| Formula | Case | Method | Remark | Result |
|---|---|---|---|---|
| Al/Mo co-doped tetragonal Hf$_{0.5}$Zr$_{0.5}$O$_{2}$ (P42/nmc) with 12.5% Al and 6.25% Mo on the cation sites | unstressed, disorder represented by a single Hf$_{13}$Zr$_{13}$Al$_{4}$Mo$_{2}$O$_{64}$ quasirandom cell | r2SCAN+rVV10 | the tetragonal cell is distorted, and is tetragonal only on average | Born effective charge Z* of Al (average) 3.29 e; Born effective charge Z* of Hf (average) 5.24 e; Born effective charge Z* of Zr (average) 5.31 e; Born effective charge Z* of Mo (average) 6.15 e; Born effective charge Z* of O (average) -2.54 e |
| monoclinic HfO$_{2}$, space group P21/c, with Al on 6.25% and Mo on 3.12% of cation sites | unstressed, disorder represented by a single Hf$_{29}$Al$_{2}$MoO$_{64}$ quasirandom cell | r2SCAN+rVV10 | - | Born effective charge Z* of Al (average) 3.46 e; Born effective charge Z* of Hf (average) 5.14 e; Born effective charge Z* of Mo (average) 6.15 e; Born effective charge Z* of O (average) -2.53 e |
| Hf$_{0.5}$Zr$_{0.5}$O$_{2}$ (polar orthorhombic, No. 29) doped with Al and Ta on 6.25% and 6.25% of the cation sites respectively | (001) film, biaxial strain ε = 0%, one quasi-random cation arrangement in a Hf$_{14}$Zr$_{14}$Al$_{2}$Ta$_{2}$O$_{64}$ cell | r2SCAN+rVV10 | - | Born effective charge Z* of Al (average) 3.43 e; Born effective charge Z* of Hf (average) 5.24 e; Born effective charge Z* of Zr (average) 5.31 e; Born effective charge Z* of Ta (average) 6.18 e; Born effective charge Z* of O (average) -2.61 e |